Calculated properties

O12Si3TiZr2 in P2; GGA-PBE (remark: doubtful: the cell and its end members may not have kept one structure); energy of mixing from TiSiO4 and ZrSiO4 in the P2 structure: -6.502 meV/atom